DFT results

compound	case	theory	remark	dissociation energy (T = 0 K) [eV]
gas-phase release of a singly charged chlorine cation from WCl<sub>2</sub>(NH<sub>2</sub>)⁺ to form WCl(NH<sub>2</sub>)	-	ωB97M-V//ωB97X-D3(BJ)	not checked against measurements; a ground state's spin is unsure	9.93
gas-phase dissociation Ru(Me-amd)(CO)⁻ → Ru(CO)⁻ + Me-amd	Me-amd: N,N'-dimethylacetamidinato	ωB97M-V//ωB97X-D3(BJ)	not checked against measurements	3.40
gas-phase dissociation Co(CO)2(NO)(NCMe)⁺ → Co(CO)2(NCMe) + NO⁺	NCMe: acetonitrile	ωB97M-V//ωB97X-D3(BJ)	not checked against measurements; spin-contaminated	4.63
the gas-phase dissociation TiF2(NMe2)⁻ → TiF2⁻ + NMe2	-	ωB97M-V//ωB97X-D3(BJ)	not checked against measurements; a ground state's spin is unsure	3.02
gas-phase dissociation BH2(NEt2)⁺ → BH2 + NEt2⁺ (rearranged)	-	ωB97M-V//ωB97X-D3(BJ)	not checked against measurements	1.84
gas-phase dissociation InMe(NHtBu)⁻ → In(NHtBu) + CH3⁻	-	ωB97M-V//ωB97X-D3(BJ)	not checked against measurements	2.36
gas-phase dissociation GeH3(NHtBu)⁺ → GeH3 + NHtBu⁺ (rearranged)	-	ωB97M-V//ωB97X-D3(BJ)	not checked against measurements	0.21
reaction RuCl2(CO)3⁺(g) → RuCl2(CO)2⁺(g) + CO(g)	-	ωB97M-V//ωB97X-D3(BJ)	not checked against measurements; a ground state's spin is unsure	1.34